According to CCSD(T)//ωB97X-D3(BJ), the gas-phase dissociation ZnHMe → ZnH + CH3 (remark: not checked against measurements) has a D_0 of 3.23 eV.